Formula  Space group  System  Functional  Remark  Result
Al2Ru3Ti  P4/mmm, no. 123  -  hybrid DFT (HSE06)  -  density of states within about 0.2 eV of the Fermi energy 0.429 states/eV per atom
HfNbInC  P-3m1  (11-20) surface, 6.4 Å film  hybrid DFT (HSE06)  -  density of states within about 0.2 eV of the Fermi energy 0.428 states/eV per atom
Ru4FeIr4  I4/mmm  (101) surface, 10.2 Å film  hybrid DFT (HSE06)  -  density of states within about 0.2 eV of the Fermi energy 0.688 states/eV per atom; near-EF spin polarization -4.61 %; largest local magnetic moment (spin contribution) 3.461 μ_B
Pt3Rh  Pm-3m, no. 221  (111) surface plane, 9.0 Å thick film  DFT (r2SCAN)  doubtful  density of states within about 0.2 eV of the Fermi energy 1.917 states/eV per atom
GaTi2N  R3m, no. 160  (11-20) surface plane, 5.9 Å thick film  hybrid DFT (HSE06)  -  density of states within about 0.2 eV of the Fermi energy 0.465 states/eV per atom
MoW2Nb2Ta  Cmmm, no. 65  (010) surface plane, 11.4 Å thick film  DFT-PBEsol  -  density of states within about 0.2 eV of the Fermi energy 0.809 states/eV per atom
Ni3AsS  Pmc21, no. 26  -  hybrid DFT (HSE06)  -  density of states within about 0.2 eV of the Fermi energy 0.523 states/eV per atom
Zn3AgRh2  P4/mmm, no. 123  (101) surface plane, 11.5 Å thick film  hybrid DFT (HSE06)  -  density of states within about 0.2 eV of the Fermi energy 0.264 states/eV per atom